DFT results

## Hf2TiO6 (P2_1/c, #14)
r2SCAN+rVV10 results
net magnetic moment: 0.0 μB/atom

## KPd5Sb3 (Cmcm, #63), neutral point defect v_Sb
r²SCAN results
change of the net moment by a vacancy: 0.00 μB

## BaOsGa3 (Pm-3m, #221)
r²SCAN results
shear modulus: 50 GPa
Young's modulus: 126 GPa

## ordered MgSiSb1.5P0.5 (C2, #5)
HSE results
net magnetic moment: 0.0 μB/atom

## Zn2MnTa2O8 (C2/c, #15)
r²SCAN results
shear modulus: 52 GPa
Young's modulus: 140 GPa

## In2Te3 (P-3m1, #164)
r2SCAN+rVV10 results
net magnetic moment: 0.0 μB/atom

## InS (I4/mmm), interstitial C
the study of a defect (r2SCAN, against HSE06's band edges) results
defect's formation energy in mid-gap, under the growth that favours it: 3.49 eV
interstitial's formation energy in mid-gap, from its element: 3.49 eV

## Sc35FeSb18P18 (P3m1, #156), element: Fe
r2SCAN, contact part results
contact hyperfine field at Fe: 12.1 T

## La6FeSn2 (Fm-3m)
r²SCAN results
net magnetic moment: 0.0 μB/atom

## Ga4TiO8 (C2/m, #12), point defect Be_i
the study of a defect (r2SCAN, against HSE06's band edges, with one trapped carrier's self-interaction removed) results
defect's formation energy in mid-gap, under the growth that favours it: -1.14 eV
interstitial's formation energy in mid-gap, from its element: -3.73 eV

## Ba2Sn (Pnma, #62)
HSE results
computed band gap: 0.4 eV

## Li8Cd (I4/mmm, #139)
r²SCAN results
shear modulus: 7 GPa
Young's modulus: 17 GPa

## IrSbS (Pca2_1, #29)
r2SCAN+rVV10 results
net magnetic moment: 0.0 μB/atom

## Ti6Ga2C (P4/mmm, #123)
GGA-PBEsol results
bulk modulus: 142 GPa

## Ba3Ga5 (P6_3/mmc, #194)
r²SCAN results
formation energy: -0.5 eV/atom

## pyrochlore Y2Ru2O7, point defect Mg_i
r²SCAN results
volume that one added Mg atom takes up: 12.1 Å³
change of the cell's net moment with one Mg atom added: 0.00 μB